- triclinic CsSe₃Sn(010) slab (P1̄, #2): the study of adsorption in HSE06 (starting from r2SCAN+rVV10's structures) (remark: at this coverage) E_ad of H using HSE06 0.99 eV
- tetragonal Rh₂WZn(001) slab (P4/mmm, #123): the study of adsorption in HSE06 (starting from r2SCAN's structures) E_ad of H using HSE06 -0.50 eV, HSE06 adsorption energy of CO -1.471 eV, HSE06 adsorption energy difference E_ads(H) − E_ads(CO) 0.97 eV
- rhombohedral B₃Ir₃Ni(0001) slab (R3̄, #148): the study of adsorption in HSE06 (starting from r2SCAN's structures) E_ad of H using HSE06 -0.68 eV, E_ad of S using HSE06 -1.534 eV, HSE06 adsorption energy of H relative to that of S 0.85 eV
- monoclinic P₂Sr(010) slab (P2₁/c, #14): the study of adsorption in HSE06 (starting from r2SCAN's structures) (remark: at this coverage) E_ad of H using HSE06 0.42 eV
- InMo3Se3 (P63/m), (10-10) surface: the study of adsorption in HSE06 (starting from r2SCAN's structures) (remark: at this coverage) E_ad of H using HSE06 0.88 eV, HSE06 adsorption energy of OH 0.055 eV, HSE06 adsorption energy difference E_ads(H) − E_ads(OH) 0.83 eV
- V2B3 (Cmcm), (111) surface: the study of adsorption in HSE06 (starting from r2SCAN's structures) E_ad of H using HSE06 -0.926 eV
- monoclinic N₃ReSr₂(101̄) slab (C2/c, #15): the study of adsorption in HSE06 (starting from r2SCAN's structures) E_ad of H using HSE06 -0.61 eV, E_ad of Cl using HSE06 -3.01 eV, HSE06 adsorption energy of H relative to that of Cl 2.40 eV
- tetragonal AlPPd₅(112) slab (P4/mmm, #123): the study of adsorption in HSE06 (starting from r2SCAN's structures) E_ad of H using HSE06 -0.77 eV, E_ad of S using HSE06 -1.258 eV, HSE06 adsorption energy of H relative to that of S 0.48 eV
- tetragonal AlInSrTe₄(100) slab (P4/nbm, #125): the study of adsorption in HSE06 (starting from r2SCAN's structures) (remark: at this coverage) E_ad of H using HSE06 1.28 eV
- monoclinic Ge₂MgNiO₆(110) slab (C2/c, #15): the study of adsorption in HSE06 (starting from r2SCAN's structures) E_ad of H using HSE06 0.69 eV
- pyrochlore O₇Pr₂Sn₂(110) slab: the study of adsorption in HSE06 (starting from r2SCAN's structures) E_ad of H using HSE06 -1.40 eV
- tetragonal Cu₂HgTm₂(201) slab (P4/mbm, #127): the study of adsorption in HSE06 (starting from r2SCAN's structures) E_ad of H using HSE06 -0.82 eV, E_ad of N using HSE06 -1.65 eV, HSE06 adsorption energy of H relative to that of N 0.829 eV
- tetragonal Ag₂GeMgS₄(110) slab (I4̄, #82): the study of adsorption in HSE06 (starting from r2SCAN's structures) E_ad of H using HSE06 0.72 eV
- tetragonal AsCuIn₂Te₂(001) slab (I4̄m2, #119): the study of adsorption in HSE06 (starting from r2SCAN+rVV10's structures) E_ad of H using HSE06 1.40 eV
- orthorhombic perovskite CaO₃Zr(001) slab: the study of adsorption in HSE06 (starting from r2SCAN's structures) E_ad of H using HSE06 1.03 eV
- orthorhombic Nb₅Pd(010) slab (Cmmm, #65): the study of adsorption in HSE06 (starting from r2SCAN's structures) E_ad of H using HSE06 -1.097 eV